| Formula | Symmetry | System | Method | Calculated VBM–CBM gap [eV] |
|---|---|---|---|---|
| rhombohedral NbKO3 | - | - | MN15 | 5.46 |
| ordered Mg0.5Hg0.5S | Cm | ε_biax = +2% in the (001) plane | mTASK | 2.40 |
| Pt2ZrS2Se4 | P-3m1 | - | HSE06+D3(BJ) | 0.23 |
| CTe2 | Pbcn | - | DD-PBE0 | 1.86 |
| Cu2CdGeSe2Te2 | Fmm2 | -2.4% uniaxial strain along [100], other dimensions held | HSE06 hybrid DFT | 0.64 |
| Al3N2As | Cmc21 | - | HSE06 hybrid DFT | 2.80 |
| Hf2S | P63/mmc | uniaxial [1-100] strain of -2.4% | HSE06 hybrid DFT | 0.00 |
| SnCdPb2Te4 | R3m | - | r2SCAN meta-GGA | 0.35 |
| ordered AgGaS0.5Te1.5 | Pm | P1 ordered phase, 50% dissimilar pairs | TASK | 0.00 |
| Zn6AgCuMg | Cm | +1.5% biaxial (010) strain at constant perpendicular cell length | HSE06 hybrid DFT | 0.00 |
| Mg4Cd2S5Se | P3m1 | sheared by +1.5% between the [11-20] and [0001] axes | HSE06 hybrid DFT | 2.28 |
| C2H6Cl2STe | P21 | - | HSEsol | 3.26 |
| Nb3Ti3Ge2Si | P-62m | - | mBEEF | 0.00 |
| Cs2Cd2AsBi | P4mm | - | DFT (PBEsol) | 0.00 |
| Cs2PdF3Br | Amm2 | -1.5% biaxial strain in the (001) plane | HSE06 hybrid DFT | 3.43 |
| CuSc3O | Cmcm | uniaxial [100] strain of -1% | WC | 0.00 |
| ordered Ta0.5Nb0.5W | Fm-3m | - | SCAN | 0.00 |
| La2Sc3LuO9 | P3m1 | on the lattice of La2Y3LuO9 | HSEsol | 4.78 |
| AuCsSe2 | P4/mbm | external pressure of 0.5 GPa | HSE06 hybrid DFT | 1.80 |
| CoNi2Li | P4/mmm | - | MS2 | 0.00 |
| ScO2 | P42/mnm | - | HSE06 hybrid DFT | 0.00 |
| InIrF6 | R-3 | - | DFT (PBEsol) | 1.48 |
| PtCoAs | P4/nmm | - | r²SCAN-L | 0.00 |
| Ge3As2Sb | C2/m | - | HSEsol | 0.55 |